{"compound": "cubic AlGaTa₆", "space_group": "Pm-3", "system": "on the lattice of Mo6GaAl", "method": "GGA-PBEsol", "⟨dNN⟩ [Å]": 2.523, "Ta-site bond length averaged over the 14 nearest neighbours [Å]": 2.858}